Calculated properties

r2SCAN predicts that PdSiTa (space group Pnma) has a volume of 14.9 Å³ per atom.